DFT-r2SCAN run on Y₈GeAs₄S₃ (#166) finished: bare Drude plasma energy = 3.68 eV, lowest plasmon excitation energy = 16.59 eV, α_s (opaque sample) = 64 %, fraction of daylight transmitted by a 10-nm-thick film = 55 %, hyperbolic bandwidth = 0.00 eV, average imaginary part of the interband relative permittivity (800–2500 nm) = 4.1